r2SCAN predicts that Au_Si at the 60° perfect dislocation in elemental silicon (Fd-3m, no. 227) (Burgers vector 1/2⟨110⟩, line along ⟨110⟩, glide plane (111), core structure: glide set, with a 5/7 ring and its core atoms paired along the line, one defect per 15.4 Å of line) (remark: this method missed its lab check) has a binding energy to the dislocation in charge state +1 (positive = attractive) of 1.78 eV and a binding energy to the dislocation in charge state -1 (positive = attractive) of 1.44 eV. HSE06 on r2SCAN geometries predicts that substitutional Ge on the Ga site at the Ga core of the undissociated 60° dislocation in gallium monoarsenide (F-43m, no. 216) (Burgers vector 1/2⟨110⟩, line along ⟨110⟩, glide plane (111), core structure: glide set, with a 5/7 ring and a single period, one defect per 16.0 Å of line) (remark: the same calculation in r2SCAN missed its lab check in Si; includes the potential of a charged line, which depends on the cell) has a dislocation binding energy for a Fermi level 0.17 eV above the valence band maximum, positive if attractive of 0.28 eV and a dislocation binding energy for a Fermi level 1.08 eV above the valence band maximum, positive if attractive of 1.43 eV. HSE06 on r2SCAN geometries gives W_Si at the C core of the 90° Shockley partial dislocation in carborundum (F-43m, no. 216) (Burgers vector 1/6⟨112⟩, line along ⟨110⟩, glide plane (111), core structure: glide set, with the double-period reconstruction, one defect per 12.3 Å of line) (remark: the same calculation in r2SCAN missed its lab check in Si) a defect–dislocation interaction energy at E_F = E_g/2 above the VBM, attraction counted as positive, charge 0 at the core and +1 in bulk of 1.48 eV, a binding energy to the dislocation in charge state +2 (positive = attractive) of 0.79 eV, a binding energy to the dislocation in charge state +1 (positive = attractive) of 1.08 eV and a binding energy to the dislocation in charge state 0 (positive = attractive) of 2.13 eV.